| compound | case | theory | remark | result |
|---|---|---|---|---|
| Si(001)-(2×1) slab with the remaining surface sites passivated by hydrogen | band of the scissor of SiH2 bonded to C and Ge (one mode per cell) at the reacting site after the step SiH3CH3(g) → SiH2CH3* + H* (at the two atoms of one dimer (bare Ge and bare Ge)), in-plane cell area of 2.4 nm² | rev-vdW-DF2 | not checked against measurements; the product may have lower forms | out-of-plane IR intensity per cell 3.7 km/mol |
| amorphous HfO2 surface carrying 6.7 × 10¹⁴ OH/cm² | band of the O-H stretch of OH bonded to two Hf (the 2nd highest in wavenumber of 3 such; 2 modes per cell), in-plane cell area of 1.2 nm² | GGA-PBEsol | not checked against measurements; one small patch, and a learned potential made the glass | out-of-plane IR intensity per cell 65 km/mol |
| amorphous Si2N2O with 1.7 NH2, 3.4 OH and 3.4 NH per nm² | band of the O-H stretch of OH bonded to Si (the higher in wavenumber of 2 such; one mode per cell), 1.2 nm² cell | r²SCAN+rVV10 | not checked against measurements; one small patch, and a learned potential made the glass | out-of-plane IR intensity per cell 3.6 km/mol |
| hydroxylated α-Al2O3(0001) slab bearing 15.3 bridging OH per square nanometer of surface | band of the skeletal bend at Al bonded to six O (mixed with the Al-O stretch of OH bonded to two Al and Mo; Al-O stretch of O bonded to two Al and Mo; one mode per cell) at the reacting site after the step O-H* + O-MoF5* → (O)2MoF4* + HF (earlier: MoF6 binds at O-H and loses F as HF), in-plane cell area of 1.4 nm² | rev-vdW-DF2 | not checked against measurements; the product may have lower forms; less sure, as it couples to atoms that were held | out-of-plane IR intensity per cell 14 km/mol |
| amorphous SiO2 surface carrying 4.1 × 10¹⁴ OH/cm² | band of the bend of OH bonded to Si (the higher in wavenumber of 2 such; one mode per cell) at the reacting site before the step O-SiHCl2* + H2O → O-SiHCl(OH)* + HCl (earlier: SiHCl3 binds at O-H and loses Cl as HCl), in-plane cell area of 1.5 nm² | GGA-PBEsol | not checked against measurements; one small patch, and a learned potential made the glass | out-of-plane IR intensity per cell 25 km/mol |
| (3 OH + H2O)/GaN(0001) with one adsorbate atop every surface Ga | band of the O-H stretch of hydrogen-bonded OH bonded to Ga (one mode per cell), in-plane cell area of 1.0 nm² | GGA-PBEsol | not checked against measurements; the slab has an unscreened polarization field; rough, from few k-points | total in-plane IR intensity per cell (both components added) 370 km/mol |
| β-Si3N4(0001) with surface densities of 6.0 nm⁻² for NH2 and 6.0 nm⁻² for NH | band of the scissor of NH2 bonded to Si (5 modes per cell) at the reacting site before the step N-H* + Hf(NEtMe)4 → N-Hf(NEtMe)3* + HNEtMe, in-plane cell area of 1.5 nm² | rev-vdW-DF2 | not checked against measurements | out-of-plane IR intensity per cell 140 km/mol |
| fully passivated Ge(100)-2×1 with one OH on each dimer atom along one side of the row and one H on each along the other | band of the O-H stretch of OH bonded to Ge (4 modes per cell) at the reacting site before the step O-H* + HfCl4 → O-HfCl3* + HCl, in-plane cell area of 1.3 nm² | GGA-PBEsol | not checked against measurements; rough, from few k-points | total in-plane IR intensity per cell (both components added) 170 km/mol |
| hydroxylated wurtzite ZnO(0001), with 5.6 bridging OH per nm² | band of the bend of OH bonded to three Zn (the lower in wavenumber of 2 such; one mode per cell) at the reacting site before the step O-H* + SiMe3(NMe2) → O-SiMe3* + HNMe2, 1.1 nm² cell | r²SCAN+rVV10 | not checked against measurements; the slab has an unscreened polarization field; less sure, as it couples to atoms that were held | out-of-plane IR intensity per cell 0.0 km/mol |
| diamond(100)-(2×1), with one H on each dimer atom | band of the bend of CH bonded to three C (the lower in wavenumber of 2 such; 8 modes per cell), in-plane cell area of 1.0 nm² | r²SCAN+rVV10 | not checked against measurements; less sure, as it couples to atoms that were held | out-of-plane IR intensity per cell 9.5 km/mol |
| Ru(0001) with no preadsorbed species | band of the C-H stretch of CH3 bonded to N (the highest in wavenumber of 5 such; one mode per cell) at the reacting site after the step Hf(NMe2)4 → Hf(NMe2)3* + NMe2*, in-plane cell area of 1.0 nm² | GGA-PBEsol | not checked against measurements; the product may have lower forms | out-of-plane IR intensity per cell 0.9 km/mol |
| hydroxylated (-111) face of monoclinic-phase ZrO2 with bridge-bonded OH at an areal density of 4.5 nm⁻² | band of the antisymmetric Si-C stretch of CH3 bonded to Si (mixed with the rock of CH3 bonded to Si; one mode per cell) at the reacting site after the step O-H* + SiMe3(NMe2) → O-SiMe3* + HNMe2, in-plane cell area of 1.3 nm² | GGA-PBEsol | not checked against measurements; the product may have lower forms | out-of-plane IR intensity per cell 0.1 km/mol |
| clean Si0.25Ge0.75(001)-2×1 | band of the rock of GeH3 bonded to Si (mixed with the motion of the slab's own bonds; 2 modes per cell) at the reacting site after the step GeH4(g) → GeH3* + H* (at the two atoms of one dimer (bare Si and bare Si)), in-plane cell area of 2.5 nm² | GGA-PBEsol | not checked against measurements; the product may have lower forms; rough, from few k-points | total in-plane IR intensity per cell (both components added) 46 km/mol |
| (3 OH + H2O)/AlN(0001) with one adsorbate atop every surface Al | band of the O-H stretch of OH bonded to Al (2 modes per cell), in-plane cell area of 1.0 nm² | GGA-PBEsol | not checked against measurements; the slab has an unscreened polarization field; rough, from few k-points | total in-plane IR intensity per cell (both components added) 120 km/mol |